tetragonal GaMg2Pt9 (P4/mmm, tetragonal), neutral platinum vacancy (site 3 of 4), 24-atom supercell, referenced to the pure elements by DFT (PBEsol) → formation energy 2.11 eV
rhombohedral GeP3S4Y8 (R-3m, rhombohedral), neutral phosphorus vacancy, 32-atom supercell, referenced to the pure elements by DFT (PBEsol) → formation energy 3.87 eV
BaRh2F12 (P-1), neutral F vacancy (site 1 of 6), 30-atom cell, from the pure elements by r2SCAN+rVV10 (remark: doubtful: it includes the strain energy of another functional's geometry) → formation energy 2.53 eV
Hg3ZnS4 (P-43m), neutral Zn interstitial, 32-atom cell, from the pure elements by r2SCAN+SOC (remark: doubtful: it includes the strain energy of another functional's geometry) → formation energy 0.82 eV
tetragonal Mo2NbSi8W (P4/mmm, tetragonal), neutral niobium vacancy, 48-atom supercell, referenced to the pure elements by r2SCAN-L (remark: doubtful: it includes the strain energy of another functional's geometry) → formation energy 4.33 eV
La2Ir4CuSi3 (P-4m2), neutral Ir vacancy (site 2 of 3), 30-atom cell, from the pure elements by DFT (PBEsol) → formation energy 2.61 eV
orthorhombic InPd2SbTi2 (Fdd2, orthorhombic), neutral titanium-on-palladium antisite, 24-atom supercell, referenced to the pure elements by DFT (PBEsol) → formation energy 3.35 eV
TiV5Sb2 (P-4m2), neutral H interstitial, 32-atom cell, from the pure elements by DFT (PBEsol) → formation energy -0.63 eV
Ga5AlN6 (C222), neutral Ga vacancy (site 1 of 3), 24-atom cell, from the pure elements by PBEsol+D3 (remark: doubtful: it includes the strain energy of another functional's geometry) → formation energy 7.14 eV
rhombohedral CrCsTe2 (R3m, rhombohedral), neutral tellurium vacancy (site 1 of 2), 28-atom supercell, referenced to the pure elements by DFT (LDA) (remark: doubtful: it includes the strain energy of another functional's geometry) → formation energy 2.53 eV
tetragonal InIr4Se8 (I-4m2, tetragonal), neutral indium-on-selenium antisite (3-fold site), 26-atom supercell, referenced to the pure elements by r2SCAN+SOC (remark: doubtful: it includes the strain energy of another functional's geometry) → formation energy 1.29 eV
AuCu5Sn4 (P1), neutral Sn vacancy (site 2 of 4), 30-atom cell, from the pure elements by PET-OMAD-S (machine-learned potential) → formation energy -0.30 eV
Nb5Si2P (Fmmm), neutral P-on-Si antisite, 32-atom cell, from the pure elements by BEEF-vdW (remark: doubtful: it includes the strain energy of another functional's geometry) → formation energy -0.38 eV
monoclinic F5InZn (C2/c, monoclinic), neutral interstitial helium atom, 28-atom supercell, referenced to the pure elements by hybrid DFT (HSE06) (remark: doubtful: it includes the strain energy of another functional's geometry) → formation energy 0.41 eV
orthorhombic AgCu4Ti3 (Pmm2, orthorhombic), neutral silver vacancy, 32-atom supercell, referenced to the pure elements by DFT (r2SCAN) → formation energy 1.02 eV
K3NiO2 (P41212), neutral K vacancy (4-fold site), 24-atom cell, from the pure elements by DFT (r2SCAN) → formation energy 0.86 eV
orthorhombic BaIn2S2Se2 (Cccm, orthorhombic), neutral selenium vacancy, 28-atom supercell, referenced to the pure elements by hybrid DFT (HSE06) (remark: doubtful: it includes the strain energy of another functional's geometry) → formation energy 2.71 eV
YSc7N8 (Fm-3m), neutral N vacancy (next to 5 Sc and 1 Y), 32-atom cell, from the pure elements by DFT (r2SCAN) (remark: doubtful) → formation energy 3.82 eV
monoclinic ordered In0.75Al0.25As0.25Sb0.75 (C2, monoclinic), neutral aluminum self-interstitial, 48-atom supercell, referenced to the pure elements by DFT (PBEsol) (remark: doubtful) → formation energy 1.57 eV
InAl5Sb6 (Pm), neutral Al vacancy (site 5 of 5), 24-atom cell, from the pure elements by DFT (LDA) (remark: doubtful) → formation energy 2.53 eV
tetragonal GaMoO4 (I4_1md, tetragonal), neutral gallium-on-molybdenum antisite, 36-atom supercell, referenced to the pure elements by DFT (PBEsol) (remark: doubtful) → formation energy 0.33 eV
trigonal Sb2ScY (P-3m1, trigonal), neutral antimony self-interstitial, 36-atom supercell, referenced to the pure elements by PET-MAD-S 1.6 (machine-learned potential) → formation energy 2.29 eV
tetragonal Rh2Ti2Y (I4/mmm, tetragonal), neutral interstitial hydrogen atom, 25-atom supercell, referenced to the pure elements by GAM (remark: doubtful: it includes the strain energy of another functional's geometry) → formation energy 0.15 eV
hexagonal CuKSe (P6_3/mmc, hexagonal), neutral selenium vacancy, 24-atom supercell, referenced to the pure elements by hybrid DFT (HSE06) (remark: doubtful: it includes the strain energy of another functional's geometry) → formation energy 4.55 eV
orthorhombic Fe5Ni3 (Cmmm, orthorhombic), neutral iron-on-nickel antisite (next to 8 Fe and 4 Ni), Ni-rich limit, 32-atom supercell by DFT (PBEsol) → formation energy 0.48 eV
orthorhombic I5In4Tl (Immm, orthorhombic), neutral iodine vacancy (site 1 of 3), 30-atom supercell, referenced to the pure elements by DFT (r2SCAN) → formation energy 2.82 eV
tetragonal ordered SrZn2In0.5Al1.5 (P-4m2, tetragonal), neutral aluminum self-interstitial, 30-atom supercell, referenced to the pure elements by DFT (r2SCAN) → formation energy 1.26 eV
tetragonal Bi3KMg4 (P4/mmm, tetragonal), neutral magnesium self-interstitial, 32-atom supercell, referenced to the pure elements by LAK (remark: doubtful: it includes the strain energy of another functional's geometry) → formation energy 1.26 eV
monoclinic La4O9Y2 (Cm, monoclinic), neutral oxygen vacancy (site 9 of 9), 30-atom supercell, referenced to the pure elements by r2SCAN+D3(BJ)-ATM → formation energy 6.70 eV
rhombohedral C2O6RbTl (R-3, rhombohedral), neutral interstitial helium atom, 40-atom supercell, referenced to the pure elements by MS-PBEl (remark: doubtful: it includes the strain energy of another functional's geometry) → formation energy 0.25 eV
hexagonal AlBa3N3 (P6_3/m, hexagonal), neutral barium vacancy, 42-atom supercell, referenced to the pure elements by MS0 (remark: doubtful: it includes the strain energy of another functional's geometry) → formation energy 4.33 eV
rhombohedral CaGa4Pd2Ru (R-3m, rhombohedral), neutral gallium-on-palladium antisite, 32-atom supercell, referenced to the pure elements by SevenNet-0 (machine-learned potential) → formation energy 0.98 eV